First-principles data

Within PBE0-D3(BJ)/SMD//B3LYP-D4 with no outer waters and a literature proton hydration energy, H⁺ release from [Zr(C2H5NO2)(OH)2(H2O)4]²⁺ yielding [Zr(C2H4NO2)(OH)2(H2O)3]⁺ + H2O in water (ligand, in any protonation state: glycinate) (remark: the same calculation in ωB97M-V/SMD missed its lab check; the method's mean absolute error on like measurements is 4.1 log units) is found to have an ionisation constant pKa at 25 °C of -1.1.
Within B2GP-PLYP-D3(BJ)//ωB97X-D3(BJ), the gas-phase dissociation Zr(OMe)4(OMe2) → Zr(OMe)3(OMe2) + OCH3 (remark: not checked against measurements) is found to have a 0 K bond dissociation energy of 4.93 eV.